First-principles data

* 4H-SiC (P63mc), vacancy of Si next to interstitial H, 4H polytype, charge -2, spin 1/2, on the quasi-cubic site of Si, about C1 symmetry, nucleus: C with 4 Si at 1.88 to 1.90 Å, 2.91 Å from the atom with the most spin: r2SCAN on HSE06 geometries (remark: in a test radical the isotropic part was over 25% off the all-electron value) isotropic ¹³C hyperfine coupling a 20.6 MHz, axial ¹³C hyperfine coupling b (A∥ = a + 2b) 4.42 MHz
* amorphous Ta30Al45C25, melt-quenched: GGA-PBEsol (remark: some light atoms bonded to each other; a learned potential made the glass) typical distance from C to the nearest C 2.88 Å, typical distance from C to the nearest Ta 2.13 Å, typical distance from C to the nearest Al 2.05 Å, typical distance from Ta to the nearest Ta 2.92 Å, typical distance from Ta to the nearest Al 2.74 Å, typical distance from Al to the nearest Al 2.64 Å